Calculated properties

According to HSE06 ΔSCF on r2SCAN+rVV10 geometries, a C atom (in C5H7O2; bonded to O and 2 C; one of 2 alike) of reacted acetylacetone (enol) (split into C5H7O2 (on Hf) and H (on O)) on hydroxylated monoclinic HfO2 (-111) facet with 2.3 terminal OH and 2.3 μ-OH groups per nm² (coverage = 0.76/nm2) (remark: its lab check passed, but had no case like this; other products may be lower; less sure, as electrons probably drifted into a level that the hole pulls down) has a C 1s core-level binding energy (CLBE, from the surface's pre-adsorption vacuum level, aligned to one measured peak) of 292.46 eV.
According to RPBE ΔSCF on r2SCAN+rVV10 geometries, a C atom (bonded to 3 H and C; one of 4 alike) of intact adsorbed SiH3(NiPr2) on Mo(110) slab with a p(2×1) array of O adatoms in threefold-coordinated hollows (½ monolayer) (coverage = 0.89/nm2) (remark: its lab check passed, but had no case like this; at best metastable, as a reacted form is lower; the hole is probably overscreened in this small cell) has a C 1s core-electron binding energy (CEBE) from EF on a scale anchored to one measured line of 284.64 eV.
According to HSE06 ΔSCF on r2SCAN+rVV10 geometries, a C atom (bonded to H, N and C; one of 2 alike) of intact adsorbed pyridine on surface of dried amorphous SiO2, with exposed Si atoms under strain and 1.4 free OH per square nanometre (coverage = 0.69/nm2) (remark: its lab check passed, but had no case like this; one small patch, and a learned potential made the glass; the surface is metastable, as it has a lower form; less sure, as electrons probably drifted into a level that the hole pulls down) has a C 1s core-level binding energy (CLBE, from the surface's pre-adsorption vacuum level, aligned to one measured peak) of 292.83 eV.
At the r2SCAN ΔSCF on r2SCAN+rVV10 geometries level, a C atom (bonded to 3 H and Ga; one of 3 alike) of intact adsorbed GaMe3 on hydroxylated α-Al2O3(0001), with 15.3 bridging OH per nm² (coverage 0.73 per nm²) (remark: its lab check passed, but had no case like this) shows a C 1s core-level binding energy (CLBE, from the surface's pre-adsorption vacuum level, aligned to one measured peak) of 288.00 eV.